{"formula": "palladium platinum germanide (Pd4Pt2Ge3)", "sg": "Amm2", "xc": "LDA", "average volume per atom [Å³ per atom]": 15}
{"formula": "Y3PtIn3Sn2 intermetallic", "sg": "P-62m", "case": "(10-10) facet, 13.0 Å film", "xc": "r2SCAN+D3(BJ)-ATM", "γ_surf [J/m²]": 0.8}
{"formula": "CuSbF6", "sg": "R-3", "case": "neutral Sb-on-Cu antisite, 32-atom cell", "xc": "HSE06", "M_tot per cell [μ_B]": 3.007, "maximum atom-resolved spin moment [μ_B]": 0.819}
{"formula": "BaIr2In5 intermetallic", "sg": "Immm", "xc": "HSE06", "remark": "doubtful: it includes the strain energy of another functional's geometry", "formation energy [eV atom⁻¹]": -0.4}
{"formula": "Sr5S4Se", "sg": "C2/m", "xc": "HSEsol", "calculated band gap E_g [eV]": 3.2}
{"formula": "Cd2GeSe4", "sg": "I-4", "case": "As_Se defect, 1 in 20", "xc": "r2SCAN", "M_tot per cell [μ_B]": 1, "maximum atom-resolved spin moment [μ_B]": 0.395}
{"formula": "scandium bismuth oxide (ScBiO4)", "sg": "P2/c", "case": "(0 0 1) facet, 10.6 Å film", "xc": "PBEsol", "ionization potential [eV]": 7.0}
{"formula": "rubidium iridium oxide (Rb3IrO4)", "sg": "I4/mmm", "case": "Rh_Ir defect, 1 in 4", "xc": "PBEsol", "substitutional energy [eV]": 1.1}
{"formula": "magnesium platinum palladium boride (Mg2Pt4Pd2B)", "sg": "I4/mmm", "case": "(1 0 1) facet, 13.9 Å film", "xc": "r2SCAN+rVV10", "remark": "doubtful", "density of electronic states g(E) within roughly 0.2 eV on either side of the Fermi level [states/eV per atom]": 0.460}
{"formula": "ZrSnS2Te2", "sg": "P3m1", "case": "Ga substituting for Sn (next to 6 S), 1 in 8", "xc": "HSE06+D3(BJ)", "density of electronic states g(E) within roughly 0.4 eV on either side of the Fermi level [states/eV per atom]": 0.195}
{"formula": "CsKH2Br4", "sg": "I422", "xc": "r2SCAN", "remark": "doubtful", "hole effective mass m_h* harmonically averaged over directions [mₑ]": 1.178}
{"formula": "ordered Mg0.5Zn0.5Pd", "sg": "I4/mmm", "case": "V_Pd (q = 0) defect, 32-atom cell", "xc": "r2SCAN", "density of electronic states g(E) within roughly 0.4 eV on either side of the Fermi level [states/eV per atom]": 0.268}